DFT results

| formula | space group | theory | electronic permittivity by r2SCAN |
|---|---|---|---|
| As2 S2 Se1 | Pmn21 | r²SCAN | 6.69 |
| rhombohedral NaNbO3 | R3c | r²SCAN | 4.77 |
| Hf2 O3 Se1 | P21 | r²SCAN | 5.92 |
| beta-PbTeO3 | - | r²SCAN | 4.85 |